{"compound": "the gas-phase dissociation SnCl(OH)⁺ → Sn(OH) + Cl⁺", "method": "ωB97M-V//ωB97X-D3(BJ)", "remark": "not checked against measurements", "0 K dissociation energy [eV]": 7.37}
{"compound": "the gas-phase dissociation Ge(NMe2)3⁺ → Ge(NMe2)2 + NMe2⁺", "method": "ωB97M-V//ωB97X-D3(BJ)", "remark": "not checked against measurements; a ground state's spin is unsure; the ion is taken intact, though it has a lower isomer", "0 K dissociation energy [eV]": 4.22}
{"compound": "gas-phase reaction GaH3(NH3)⁻ (weakly bound complex) → GaH3⁻ + NH3", "method": "ωB97M-V//ωB97X-D3(BJ)", "remark": "not checked against measurements; the ion is at best metastable; a dipole-bound anion wouldn't show in this basis", "0 K dissociation energy [eV]": 0.22}
{"compound": "Cl⁻ + ZrCl(NH2)2 dissociation channel of isolated ZrCl2(NH2)2⁻", "method": "ωB97M-V//ωB97X-D3(BJ)", "remark": "not checked against measurements", "0 K dissociation energy [eV]": 2.03}
{"compound": "SiH2F⁺ → H⁺ + SiHF in the gas phase", "method": "ωB97M-V//ωB97X-D3(BJ)", "remark": "not checked against measurements", "0 K dissociation energy [eV]": 7.82}
{"compound": "gas-phase dissociation 2-C4F8⁻ → CF3CFCFCF2⁻ + F", "system": "parent molecule: (E)-octafluoro-2-butene", "method": "ωB97M-V//ωB97X-D3(BJ)", "remark": "not checked against measurements; the ion is twisted about the double bond", "0 K dissociation energy [eV]": 3.65}
{"compound": "the gas-phase dissociation SnMeCl⁺ → SnMe⁺ + Cl", "method": "ωB97M-V//ωB97X-D3(BJ)", "remark": "not checked against measurements", "0 K dissociation energy [eV]": 2.17}
{"compound": "OH neutral loss (GeF2(OH)2⁻ → GeF2(OH)⁻, gas phase)", "method": "ωB97M-V//ωB97X-D3(BJ)", "remark": "not checked against measurements", "0 K dissociation energy [eV]": 1.77}
{"compound": "breakup of the free negative ion SiHFBr⁻ into SiHBr⁻ and F fragments", "method": "ωB97M-V//ωB97X-D3(BJ)", "remark": "not checked against measurements", "0 K dissociation energy [eV]": 6.05}
{"compound": "MgFCl⁺ → Cl⁺ + MgF in the gas phase", "method": "ωB97M-V//ωB97X-D3(BJ)", "remark": "not checked against measurements", "0 K dissociation energy [eV]": 6.28}
{"compound": "gas-phase dissociation ScCl3(OMe2)⁻ → ScCl3⁻ + Me2O", "method": "ωB97M-V//ωB97X-D3(BJ)", "remark": "not checked against measurements", "0 K dissociation energy [eV]": 0.26}
{"compound": "breakup of the free negative ion WOI2⁻ into WI2⁻ and O fragments", "method": "ωB97M-V//ωB97X-D3(BJ)", "remark": "not checked against measurements", "0 K dissociation energy [eV]": 7.37}
{"compound": "gas-phase dissociation nPrCHO⁺ → nPr⁺ (rearranged) + HCO", "system": "parent molecule: butanal", "method": "ωB97M-V//ωB97X-D3(BJ)", "remark": "not checked against measurements", "0 K dissociation energy [eV]": 0.92}
{"compound": "reaction ZnCl2(CO)⁺(g) → ZnCl2(g) + CO⁺(g)", "method": "ωB97M-V//ωB97X-D3(BJ)", "remark": "not checked against measurements", "0 K dissociation energy [eV]": 3.70}
{"compound": "reaction SnCl2(OH)2⁺(g) → SnCl2(OH)(g) + OH⁺(g)", "method": "ωB97M-V//ωB97X-D3(BJ)", "remark": "not checked against measurements", "0 K dissociation energy [eV]": 5.72}
{"compound": "reaction WO(NH2)2⁺(g) → WO(NH2)(g) + NH2⁺(g)", "method": "ωB97M-V//ωB97X-D3(BJ)", "remark": "not checked against measurements", "0 K dissociation energy [eV]": 8.59}
{"compound": "the gas-phase dissociation CH2tBu⁻ → CH3C(CH)(CH3)2⁻ + H", "system": "parent molecule: neopentyl radical", "method": "ωB97M-V//ωB97X-D3(BJ)", "remark": "not checked against measurements", "0 K dissociation energy [eV]": 4.06}
{"compound": "Cl⁺ loss from the rearranged gas-phase CoHCl2⁺ ion to give CoHCl", "method": "ωB97M-V//ωB97X-D3(BJ)", "remark": "not checked against measurements", "0 K dissociation energy [eV]": 7.54}
{"compound": "breakup of the free negative ion BH2(SiH3)⁻ into BH(SiH3)⁻ and H fragments", "method": "ωB97M-V//ωB97X-D3(BJ)", "remark": "not checked against measurements", "0 K dissociation energy [eV]": 4.10}
{"compound": "gas-phase dissociation SiMe2(SH)⁻ → SiMe(SH) + CH3⁻", "method": "ωB97M-V//ωB97X-D3(BJ)", "remark": "not checked against measurements", "0 K dissociation energy [eV]": 3.53}
{"compound": "gas-phase dissociation ZrCl2(OMe)2⁺ → ZrCl2(OMe)⁺ + OCH3", "method": "ωB97M-V//ωB97X-D3(BJ)", "remark": "not checked against measurements", "0 K dissociation energy [eV]": 2.06}
{"compound": "Cl⁻ + AsF2 dissociation channel of isolated AsF2Cl⁻", "method": "ωB97M-V//ωB97X-D3(BJ)", "remark": "not checked against measurements", "0 K dissociation energy [eV]": 1.13}
{"compound": "reaction SiCl2(PH3)⁺(g) → SiCl2(g) + PH3⁺(g)", "method": "ωB97M-V//ωB97X-D3(BJ)", "remark": "not checked against measurements", "0 K dissociation energy [eV]": 2.16}
{"compound": "breakup of the free negative ion SiCl2(SH)⁻ into SiCl(SH)⁻ and Cl fragments", "method": "ωB97M-V//ωB97X-D3(BJ)", "remark": "not checked against measurements", "0 K dissociation energy [eV]": 4.62}